Computed values

r2SCAN gives Ga₃AlP₂Sb₂ [Amm2] a calculated largest E_g near the Fermi energy of 0.570 eV and a calculated highest occupied to lowest unoccupied eigenvalue gap of 0.570 eV.
r2SCAN+SOC predicts that a (110) slab of Zr₃AlN [Cmcm] (6.4-Å-thick slab) has an E_vac − E_F of 3.40 eV.
r2SCAN gives Ta_In in TlSe-type InGaTe₂ [I4/mcm] (substituted fraction x = 1/8) (remark: doubtful: the moment doesn't fit the electron count, so bands are partly filled on this k-mesh) a total magnetic moment per cell of 1.213 μB and a largest atomic spin magnetic moment of 1.081 μB.
PBEsol predicts that Sc₂CoAs [Amm2] has a Θ_D (elastic) of 416.3 K.
PBEsol predicts that v_In⁰ (site 2 of 3) in In₃GaAl₃N₇ [R3m] (supercell of 42 atoms) (remark: doubtful: the moment doesn't fit the electron count, so bands are partly filled on this k-mesh) has a total magnetic moment per cell of 2.75 μB and a largest atomic spin magnetic moment of 0.571 μB.
HSE06 predicts that a (110)-oriented film of K₂NiO₂ (t ≈ 11 Å, outermost Ni atoms replaced with Fe) has an electron affinity of 1.64 eV.
r2SCAN predicts that a (100) slab of ScPtIn₂ [I4/mmm] (11.2-Å-thick slab) has an E_vac − E_F of 4.04 eV.
HSE06 predicts that a neutral Si vacancy in Pd5SnSi [P4/mmm] (28-atom cell, from the pure elements) (remark: doubtful: it includes the strain energy of another functional's geometry) has a ΔE_f of 4.17 eV.